First-principles data

Compound & Symmetry & Case & Functional & Result \\
\hline
ordered Mg$_{0.8}$Cd$_{0.2}$Se & P3m1 & substitutional phosphorus on the selenium site & the study of a defect (r²SCAN+rVV10, against HSE06's band edges, with one trapped carrier's self-interaction removed) & ΔH$_f$ of the defect at E$_F$ = E$_{VBM}$ + E$_g$/2 in its most favorable growth limit 0.92 eV \\
ordered CdGeAs$_{0.5}$P$_{1.5}$ & C2 & substitutional gallium on the germanium site & the study of a defect (r²SCAN, against HSE06's band edges) & ΔH$_f$ of the defect at E$_F$ = E$_{VBM}$ + E$_g$/2 in its most favorable growth limit 0.26 eV; mid-gap defect formation energy minimised over sites and allowed chemical potentials 0.26 eV \\
Pd1 Se3 Si1 & C2/m & interstitial arsenic atom & the study of a defect (r²SCAN+rVV10, against HSE06's band edges) & ΔH$_f$ of the defect at E$_F$ = E$_{VBM}$ + E$_g$/2 in its most favorable growth limit 2.53 eV; interstitial E$_f$ at E$_F$ = E$_g$/2 (elemental chemical potential) 2.10 eV \\
Ag1 B1 Se2 & I-42d & substitutional cobalt on the boron site & the study of a defect (r²SCAN, against HSE06's band edges) & ΔH$_f$ of the defect at E$_F$ = E$_{VBM}$ + E$_g$/2 in its most favorable growth limit -0.39 eV \\
HfZrO4 & P-4m2 & Ca on Hf's site & the study of a defect (r²SCAN, against HSE06's band edges) & ΔH$_f$ of the defect at E$_F$ = E$_{VBM}$ + E$_g$/2 in its most favorable growth limit -0.38 eV \\
O9 Pb3 Ti2 Zr1 & Pmm2 & substitutional yttrium on the titanium site & the study of a defect (r²SCAN, against HSE06's band edges) & ΔH$_f$ of the defect at E$_F$ = E$_{VBM}$ + E$_g$/2 in its most favorable growth limit 0.33 eV \\
Si2ON2 & Cmc21 & interstitial Cd & the study of a defect (r²SCAN, against HSE06's band edges) & ΔH$_f$ of the defect at E$_F$ = E$_{VBM}$ + E$_g$/2 in its most favorable growth limit 3.72 eV; interstitial E$_f$ at E$_F$ = E$_g$/2 (elemental chemical potential) 3.72 eV \\
zinc monoselenide & - & interstitial lithium atom & the study of a defect (r²SCAN, against HSE06's band edges) & ΔH$_f$ of the defect at E$_F$ = E$_{VBM}$ + E$_g$/2 in its most favorable growth limit 0.35 eV; interstitial E$_f$ at E$_F$ = E$_g$/2 (elemental chemical potential) -0.94 eV \\
ordered CdTe$_{0.2}$Se$_{0.8}$ & P3m1 & interstitial hydrogen atom & the study of a defect (r²SCAN+rVV10, against HSE06's band edges) & ΔH$_f$ of the defect at E$_F$ = E$_{VBM}$ + E$_g$/2 in its most favorable growth limit 1.70 eV \\
BN & F-43m & Mn on B's site & the study of a defect (r²SCAN, against HSE06's band edges) & ΔH$_f$ of the defect at E$_F$ = E$_{VBM}$ + E$_g$/2 in its most favorable growth limit 5.68 eV \\
As1 Bi1 Te3 & P2$_1$/m & substitutional nickel on the bismuth site & the study of a defect (r²SCAN+rVV10, against HSE06's band edges) & ΔH$_f$ of the defect at E$_F$ = E$_{VBM}$ + E$_g$/2 in its most favorable growth limit 1.07 eV; mid-gap defect formation energy minimised over sites and allowed chemical potentials 1.07 eV \\
Cu4 S16 Sn7 & R3m & interstitial hydrogen atom & the study of a defect (r²SCAN, against HSE06's band edges) & ΔH$_f$ of the defect at E$_F$ = E$_{VBM}$ + E$_g$/2 in its most favorable growth limit 0.79 eV \\